{"formula": "CsInF4·2H2O", "sg": "C2/c", "xc": "r2SCAN", "energy of formation [eV per atom]": -2.01}
{"formula": "TiMnPt2Ga2", "sg": "P-3m1", "xc": "r2SCAN", "energy of formation [eV per atom]": -0.77}
{"formula": "tetragonal uranium oxysulfide", "sg": "P4/nmm", "xc": "r2SCAN", "energy of formation [eV per atom]": -2.83}
{"formula": "tetragonal FePaSi₂O₈", "sg": "I4̄m2", "xc": "r2SCAN+U", "energy of formation [eV per atom]": -2.96}